formula  space group  case  theory  remark  top zone-centre optical mode [1/cm]
Nb₅Hf  Cmmm  -  HSE06 hybrid DFT  without LO-TO splitting  186
Ag₂PSe₄  I4̄2m  -  SevenNet-l3i5 (machine-learned potential)  doubtful: it relaxed to a cell whose proportions differ from the given one's by over 8%; without LO-TO splitting  372
CdZnSeTe  I212121  at 2 GPa  CHGNet 0.3.0+D3(BJ) (machine-learned potential)  doubtful: it relaxed to a cell whose proportions differ from the given one's by over 8%; without LO-TO splitting  193
AlGa₂N₂Sb  P3m1  -  PET-MAD-S 1.6 (machine-learned potential)  without LO-TO splitting  733